Simulation summary

gaseous IrO3, name: iridium trioxide by ωB97M-V without VV10//ωB97X-D3(BJ) -> electric dipole moment 0.68 D
clean Mo(110) surface, band of the rock of CH3 bonded to C (mixed with the twist of CH2 bonded to C and S; the higher in wavenumber of 2 such; one mode per cell) at the reacting site after the step EtSH → SEt* + H* (EtSH dissociates at a bond to H), 1.1 nm² cell by r2SCAN+rVV10 (remark: such values missed their lab check in r2SCAN+rVV10; the product may have lower forms) -> harmonic wavenumber 1249 1/cm, harmonic frequency with H replaced by D 976 1/cm